amorphous 3:1:2 indium-gallium-zinc oxide, O atom (bonded to 1 In and 3 Zn; 3.10 Å from the defect) at an O vacancy holding two H (charge 0; as two H on metals; the missing O was bonded to 1 In and 2 Zn; nearest metals Zn at 2.0 Å, In at 2.0 Å, Zn at 2.3 Å, In at 3.2 Å and Ga at 3.5 Å) by r2SCAN (remark: such values missed their lab check; a learned potential made the glass) -> quadrupole coupling C_Q of ¹⁷O 2.37 MHz, field-gradient asymmetry η 0.79
gaseous RuH2(CO)2, name: dicarbonyldihydridoruthenium by binary-encounter-Bethe (BEB) theory on G0W0 levels//ωB97X-D3(BJ) (remark: not checked against measurements) -> total electron-impact ionization cross section at 10 eV 0.330 Å², total electron-impact ionization cross section at 12 eV 1.06 Å², total electron-impact ionization cross section at 15 eV 2.52 Å², total electron-impact ionization cross section at 20 eV 5.25 Å², total electron-impact ionization cross section at 30 eV 9.26 Å², total electron-impact ionization cross section at 50 eV 12.6 Å²
monoclinic gallium sesquioxide, complex formed by Hf replacing Ga and a Ga vacancy, charge -1, spin 1/2, on the Ga site with 4 O at a mean 1.84 Å and the Ga site with 4 O at a mean 1.84 Å, about Cs symmetry, nucleus: O with 2 Ga at 1.98 to 1.99 Å, with the most spin by DD-PBE0 on HSE06 geometries (remark: this charge is never the stable one) -> isotropic ¹⁷O hyperfine coupling a -47.2 MHz, axial ¹⁷O hyperfine coupling b (A∥ = a + 2b) -136 MHz, quadrupole coupling eQVzz/h of ¹⁷O -14.8 MHz, net spin on the atom (in its Voronoi cell) 0.938 electrons
bixbyite In2O3 (Ia-3), Mg on In's site next to Mo on In's site, charge +2, on the In site with 6 O at 2.18 Å and the In site with 6 O at 2.13 to 2.23 Å, atom: Mg with 6 O at 2.03 to 2.51 Å, part of the defect by HSE06 ΔSCF on r²SCAN geometries (remark: such values missed their lab check, which had only other elements; the frozen core may make Mg's shifts 10 to 20% too large) -> core-level Mg 2p binding-energy shift (relative to Mg on In's site at charge -1) 1.32 eV
Si2H6* → SiH3SiH2* + H* on δ-Ni2Si(100) (b < a < c), Ni-terminated, 13.4 Si nm⁻² precoverage, supercell area of 1.05 nm² by optB88-vdW//rev-vdW-DF2 (remark: the same calculation in rev-vdW-DF2 missed its lab check on clean surfaces' barriers; the surface itself rearranges) -> activation barrier from the adsorbed reactant 0.63 eV, reverse activation barrier from the separately adsorbed products 1.90 eV, energy of the transition state relative to the gas-phase reactant 0.10 eV
product complex of the gas-phase ligand exchange Mo(N(CH3)2)4 + AlCl3 → Mo(N(CH3)2)3Cl + Al(N(CH3)2)Cl2, spin singlet by ωB97X-V (remark: spin-contaminated) -> Mo-N distance (bond that the reaction breaks) 2.34 Å, Mo-N Mayer bond order (bond that the reaction breaks) 0.39, Al-Cl distance (bond that the reaction breaks) 4.85 Å, Al-Cl Mayer bond order (bond that the reaction breaks) 0.00, Mo-Cl distance (bond that the reaction forms) 2.38 Å, Mo-Cl Mayer bond order (bond that the reaction forms) 1.02
an O vacancy near the interface of HfO2/SiO2 on Si(001) (model 2), 0.6 Å into the amorphous SiO2 from interface 3, the second interface of SiO2 with HfO2, at a site bonded to 1 Hf + 1 Si by HISS (remark: one site in one model; a nearby site is lower; a lower state of another sort isn't counted; the same calculation in HSE06 missed its lab check) -> transition level above valence band of Si (+2/0) 0.12 eV
near-interface Si vacancy in SiO2/Si(111), site with 4 bonded Si neighbours, 8.0 Å into Si from interface 1 by r2SCAN (remark: one site in one model; shallow levels aren't counted; a nearby site is lower; a lower state of another sort isn't counted) -> stable charge with the Fermi level at the VBM of Si 0.00 e, stable charge with the Fermi level at the CBM of Si -2 e
diamond-cubic Ge (Fd-3m), S on Ge's site next to interstitial O, at the measured lattice, charge +1, Cs symmetry, local vibrational mode: the 2nd highest of 3 by PBEsol (remark: the cell may be too small) -> harmonic wavenumber (64-site cell, one k-point) 432 cm-1
(101) surface of α-cristobalite SiO2 with 4.9 chlorine atoms per square nanometer, etch step (*O)2SiCl2 + HCl(g) → (*O)SiCl3 + *OH (HCl breaking the Si-O back bond; once the site has reacted with 1 HCl), cell area 1.63 nm² by transition-state theory on r²SCAN+rVV10 (remark: this method missed its lab check on barriers) -> log10 of the rate of crossing the barrier in s⁻¹ (from the gas at 1 Torr, per free site, 25 °C) -22.8, log10 of the rate of crossing the barrier in s⁻¹ (from the gas at 1 Torr, per free site, 250 °C) -12.3, log10 of the rate of crossing the barrier in s⁻¹ (from the gas at 1 Torr, per free site, 600 °C) -6.5, log10 of the rate constant of crossing the barrier in s⁻¹ (from the adsorbed state, 25 °C) -15.8
aminated m-HfO2(001) (3.8 bridging NH2, 3.8 bridging OH per nm²) with adsorbed Si2Cl6, molecular adsorption, coverage 0.95 nm⁻² by RPBE-D3//r²SCAN+rVV10 (remark: not checked against measurements; the surface is metastable, as it has a lower form) -> adsorption energy (negative if bound) -1.16 eV
(10-14) surface of MgCl2, reaction Mg(acnac)2* → Mg vacancy + Mg(acnac)2(g) (acnac = 4-iminopent-2-en-2-olate) at a top Mg atom (originally bonded to 5 Cl), 1.56 nm² supercell by HSE06-D3(BJ)//r²SCAN+rVV10 (remark: not checked against measurements) -> desorption energy of the etch product 2.64 eV